Q: What does HSE06@PBE give for berlinite AlPO$_4$?
A: The calculated band gap is 7.46 eV.
Measurements on AlPO4 (phase not stated) find an optical gap of 8.1 eV.

Q: What does WC give for TaVNbWO$_8$ [Imm2]?
A: The calculated band gap is 0.00 eV.

Task: estimate the HSE03 result for a freestanding sheet of Sb$_2$STe$_2$ [R3m] (2-layer slab).
Answer: calculated band gap 0.47 eV

Task: estimate the DFT-PBE result for the (100) ordered W$_{0.5}$Mo$_{0.5}$ surface [Cmmm] (d$_{slab}$ = 4.8 Å).
Answer: calculated band gap 0.00 eV

Task: estimate the WC result for a film, in (10-10) orientation, of ZnTe (thickness ≈ 11 Å, Se substituted for the outermost Te).
Answer: calculated band gap 1.50 eV

Task: estimate the DFT-PBEsol result for the (11-20) 2H-CuAlO$_2$ surface (d$_{slab}$ = 4.3 Å).
Answer: calculated band gap 1.32 eV

Q: What does DFT-HSE06 give for chalcopyrite ZnGeAs$_2$?
A: The calculated band gap is 1.07 eV.
In the lab, ZnGeAs2 (I-42d) shows a band gap of 1.15 eV (chalcopyrite, 300 K).

Task: estimate the HSE06@PBE result for a film, in (110) orientation, of CdTe (approximately 12 Å thick).
Answer: calculated band gap 1.87 eV

Task: estimate the DFT-PBEsol result for a freestanding sheet of WCTe [Cmc2$_1$] (2-layer slab).
Answer: calculated band gap 0.00 eV

Q: What does HSE06@PBE give for the (100) Si$_2$CN$_4$ surface [Aea2] (d$_{slab}$ = 13.8 Å)?
A: The calculated band gap is 5.14 eV.

Q: What does GW (G0W0@PBE) give for InGa2Al3P6 [Cm]?
A: The calculated band gap is 2.14 eV.

Q: What does DFT-PBE give for the (001) rocksalt AlN surface (d$_{slab}$ = 6.1 Å)?
A: The calculated band gap is 3.33 eV.
Experiment gives bulk AlN (wurtzite, P63mc) a band gap of 6.2 eV (298 K).